Computed values

With r2SCAN, we obtain for Ga_Si in CoSi in P213 a defect relaxation volume (216-site supercell) of 3.1 Å³, a minimum interatomic distance between the defect atom and Co of 2.36 Å and a Bader charge on the Ga point-defect atom of 0.43 e.

With r2SCAN, we obtain for Pb on Nb's site at the top of the slip by 1/2[1-11] on (110) in Nb in Im-3m a Bader charge on Pb at the site closest to the fault plane of -0.94 e, a dNN(Pb), site closest to fault plane of 2.918 Å, a lead Bader net charge away from the fault (bulk-like site) of -0.96 e, a Pb nearest-neighbour distance far from the fault plane of 2.971 Å and a defect relaxation volume away from the fault, in the bulk-like region of 5.4 Å³.